Simulation summary

reaction vtms* → Si(CH3)3* + CH2CH* on Cu(111), vtms: vinyltrimethylsilane, SiC5H12 / rev-vdW-DF2 (remark: this method missed its lab check) / activation energy (E_a) relative to the adsorbed reactant state 0.88 eV / apparent activation energy relative to the gas-phase reactant 0.29 eV
CH2CH2I* → C2H4* + I* on Ni(111) / r2SCAN+rVV10//rev-vdW-DF2 (remark: the same calculation in rev-vdW-DF2 missed its lab check; the saddle is mainly another motion than the bond's breaking) / activation energy (E_a) relative to the adsorbed reactant state 0.10 eV
CH3CH(CH3)NCHCHNC(CH3)CH3(a) → CH3CH(CH3)NCHCHNC(CH2)CH3(a) + H(a) on CoAl(110)-Al/Co / r2SCAN+rVV10//rev-vdW-DF2 (remark: the same calculation in rev-vdW-DF2 missed its lab check; the program warned about an electronic state; the slab's lower magnetic state isn't used) / activation energy (E_a) relative to the adsorbed reactant state 0.71 eV
dissociation of adsorbed CH2C(CH)N into adsorbed CH2CN and CH on the Si-terminated TaSi2(10-12) surface / rev-vdW-DF2 (remark: this method missed its lab check) / activation energy (E_a) relative to the adsorbed reactant state 0.76 eV